DFT results

Compound  Case  Method  Remark  Net Bader charge per area of the lower NiSi [e/nm²]  Net Bader charge per area of the Mo [e/nm²]  Net Bader charge per area of the upper NiSi [e/nm²]
MnP-type NiSi(010) / 4 atomic planes of bcc Mo(110) / MnP-type NiSi(010) junction  written from the bottom layer up, lattice-matched with 3:13:3 surface cells, strains up to 3.3%, close-packed rows misoriented by 1° at the lower interface and 1° at the upper  DFT-r2SCAN  an idealized interface; a lower structure may exist  -2.5  5.0  -2.5